Computed values

Formula; Space group; System; Theory; Remark; Result
isolated Mn atom on a suspended pristine 1H-TaS2 monolayer; -; -; rev-vdW-DF2; "not checked against measurements; assumes that the spin changes freely"; barrier to pass through the sheet from where it lands 2.90 eV
As + Mo system (two neutral atoms in free space); -; classical trajectories on the repulsive branch of the lowest potential curve found, at the stated c.m. energy; scalar-relativistic LDA; not checked against measurements; "momentum-transfer cross section (at 100 eV) 4.43 Å²; momentum-transfer cross section (at 300 eV) 2.77 Å²; momentum-transfer cross section (at 1000 eV) 1.49 Å²; momentum-transfer cross section (at 3000 eV) 0.801 Å²"
bare Mo(110); -; adsorbed product of the step Mo(CO)6 → Mo(CO)5* + CO*, coverage 0.89 per nm²; r²SCAN on r²SCAN+rVV10 geometries; the product may have lower forms; work function with the adsorbate 5.11 eV
TaSi2; P6222; Sc on Ta's site at the stacking fault on (0001), with a shift of 1/6[2-1-10]; PBEsol on r²SCAN geometries; not checked against measurements; "segregation energy (on the site nearest the fault plane, negative if bound) 0.171 eV; segregation energy (on the lowest site near the fault, negative if bound) 0.110 eV"